Calculated properties

At the DFT-r2SCAN level, Sb on Si's site in Si2N2O (space group Cmc21) (net spin 1 μB at charge -2 and 0 μB at charge -3, in a metastable form at charge -2) (remark: one charge is never the lowest (negative U); the same atoms are lower as another defect; such values missed their lab check) shows a relaxation energy (charge -2, from the geometry of charge -3) of 1.19 eV, a Huang Rhys factor (charge -2, from the geometry of charge -3) of 31, an effective phonon energy (charge -2, along the -2/-3 configuration coordinate) of 33 meV, a relaxation energy (charge -3, from the geometry of charge -2) of 1.24 eV, a Huang Rhys factor (charge -3, from the geometry of charge -2) of 35 and an effective phonon energy (charge -3, along the -2/-3 configuration coordinate) of 30 meV. According to DFT-r2SCAN, an O atom (bonded to 2 In, 1 Ga and 1 Zn; 2.82 Å from the defect) at an O vacancy holding one H (charge -1; as H on metal; the missing O was bonded to 1 In, 1 Ga and 1 Zn; nearest metals Zn at 1.7 Å, In at 1.9 Å, Ga at 2.3 Å, Ga at 2.6 Å and Ga at 3.1 Å) in a-InGaZnO<sub>4</sub> (remark: such values missed their lab check; a learned potential made the glass; it may ionize in a larger cell; metals trap two of the electrons, and in HSE06 such forms are almost never as stable as charge +1) has a quadrupole coupling C_Q of ¹⁷O of 3.61 MHz and a field-gradient asymmetry η of 0.16. According to RPBE//r²SCAN+rVV10, the reaction OH* + HCOOH → O2CH* + H2O (surface group's replacement) on hydroxylated wurtzite ZnO(0001), with 5.6 bridging OH per nm² (1.08 nm² cell) (remark: not checked against measurements; the polar slab has an unscreened field) has a reaction energy (from the separated reactants to the separated products, at the best site found) of -0.73 eV. At the r²SCAN + harmonic transition-state theory level, Cl migration by the interstitial mechanism in Nb (space group Im-3m) (under 1 bar of Cl2, as if the solution stayed dilute and no compound formed) (remark: not checked against measurements) shows a log10 of the permeability in atoms/(m s) (100 °C) of -6.0, a log10 of the permeability in atoms/(m s) (400 °C) of 4.5 and a log10 of the permeability in atoms/(m s) (800 °C) of 9.4. At the DD-RSH-CAM level, a gadolinium atom occupying a silicon lattice site (Gd<sub>Si</sub>) in hafnium orthosilicate (HfSiO<sub>4</sub>) (space group I4<sub>1</sub>/amd) shows a distance from the Gd atom to its nearest neighbour, O (charge +3) of 2.00 Å, a displacement of the Gd atom from the lattice site (charge +3) of 1.52 Å, a distance from the Gd atom to its nearest neighbour, O (charge +2) of 2.05 Å, a displacement of the Gd atom from the lattice site (charge +2) of 1.37 Å, a distance from the Gd atom to its nearest neighbour, O (charge +1) of 2.04 Å and a displacement of the Gd atom from the lattice site (charge +1) of 0.66 Å. At the rev-vdW-DF2 level, the band of the Si-O stretch of OH bonded to La and Si (mixed with the Si-O stretch of OH bonded to Si; one mode per cell) at the reacting site before the step La-O-H* + HfCl4 → La-O-HfCl3* + HCl (earlier: LaCp3 binds at O-H and loses Cp as CpH, then H2O replaces the grafted group's Cp with OH, releasing CpH (twice)) on (101)-oriented alpha-cristobalite SiO<sub>2</sub> with 4.9 Q3 Si-OH surface sites per nm² (slab model with a cell area of 1.6 nm²) (remark: other bonds also changed, which the equation doesn't show) shows a mean length of the stretching bonds of 1.659 Å. At the binary-encounter-Bethe (BEB) theory on Hartree-Fock orbitals with an ωB97M-V threshold level, gaseous BMe2(CH2SiMe3) (name: dimethyl(trimethylsilylmethyl)borane) (remark: not checked against measurements) shows a total electron-impact ionization cross section at 70 eV of 22.2 Å², a total electron-impact ionization cross section at 100 eV of 21.5 Å², a total electron-impact ionization cross section at 200 eV of 16.7 Å², a total electron-impact ionization cross section at 500 eV of 9.67 Å² and a total electron-impact ionization cross section at 1000 eV of 5.82 Å². At the LAK on r²SCAN geometries level, a Zn atom (bonded to 5 O; 2.67 Å from the defect) at interstitial H (charge -1; as H on metal; nearest metals In at 1.9 Å, In at 2.0 Å, Zn at 2.7 Å, In at 2.9 Å and In at 3.5 Å) in amorphous In-Zn-O with In:Zn = 5:1 (remark: such values missed their lab check; a learned potential made the glass; usually not the lowest form at this charge; includes a lasting rearrangement of the glass) shows a quadrupole coupling C_Q of ⁶⁷Zn of -17.8 MHz. At the ωB97M-V//ωB97X-D3(BJ) level, the protonolysis reaction MoBr<sub>4</sub> + CH<sub>3</sub>CH(CH<sub>3</sub>)OH → Mo(CH<sub>3</sub>CH(CH<sub>3</sub>)O)Br<sub>3</sub> + HBr in the gas phase shows a Eckart tunneling factor at the highest transition state (100 °C) of 1, a Eckart tunneling factor at the highest transition state (200 °C) of 1, a Eckart tunneling factor at the highest transition state (300 °C) of 1 and a Eckart tunneling factor at the highest transition state (400 °C) of 1. According to PBEsol on HSE06 geometries, Mg on Zr's site next to a vacancy of O in monoclinic ZrO2 (space group P21/c) (charge -1, spin 1/2, on the O site with 3 Zr at a mean 2.09 Å, about C1 symmetry, nucleus: Zr with 6 O at 2.05 to 2.26 Å, 3.43 Å from the atom with the most spin) has a net spin on the atom (in its Voronoi cell) of 0.250 electrons. According to LAK on r²SCAN geometries, a Ga atom (bonded to 4 O; 2.97 Å from the defect) at an O vacancy (charge 0; the missing O was bonded to 1 Ga and 3 Zn; nearest metals Zn at 1.6 Å, Ga at 1.6 Å, Zn at 1.8 Å, Ga at 3.0 Å and Zn at 3.0 Å) in amorphous Ga-Zn oxide (Ga:Zn = 1:1) (remark: such values missed their lab check; a learned potential made the glass) has a quadrupole coupling C_Q of ⁷¹Ga of 20.4 MHz. According to ωB97X-D3(BJ), the reactant complex of the gas-phase protolysis Mo(NH2)Cl3 + NH3 → Mo(NH2)2Cl2 + HCl (triplet) has a H-Cl distance (bond that the reaction forms) of 3.06 Å and a H-Cl Mayer bond order (bond that the reaction forms) of 0.00. According to DFT-HSE06, a pair made of a beryllium atom occupying a boron lattice site and a carbon atom occupying a boron lattice site (Be<sub>B</sub>–C<sub>B</sub>) in hexagonal boron nitride (at the measured lattice, charge -1, spin 1/2, about Cs symmetry, nucleus: N with 1 C at 1.42 Å and 2 B at 1.44 to 1.48 Å, 1.42 Å from the atom with the most spin) has a net p spin on the atom (in its PAW sphere) of -0.014 electrons. At the rev-vdW-DF2//r²SCAN+rVV10 level, ZnEt2 adsorbed on β-Si3N4(10-10) with 4.5 NH2 and 4.5 NH per nm² (coverage 0.76 per nm², intact) (remark: not checked against measurements) shows an adsorption energy (negative if bound) of -0.83 eV. At the RPBE level, an adsorbed Mo atom on the Si termination of C11b MoSi<sub>2</sub>(101) (unreconstructed surface, lowest-energy termination) (remark: the same calculation in r2SCAN missed its lab check on pure metals' adatoms; a lower path may exist; this ideal face wouldn't be stable in equilibrium; may not be converged with the cell's size) shows an activation energy of diffusion, formation plus migration (across [010], stoichiometric crystal at 300 °C) of 3.49 eV. According to rev-vdW-DF2, an ordered monolayer of the sulfonic acid C8H18O3S (R-SO3H → RSO3* + H*, R = octyl, H* on a surface anion) on unfunctionalized MgO(100) (remark: not checked against measurements; a small difference, which magnifies errors) has a reaction energy per added molecule (on going from 3.25 to 3.79 per nm², negative if favourable) of -0.3 eV and a reaction energy per added molecule (on going from 3.79 to 4.55 per nm², negative if favourable) of -3.7 eV.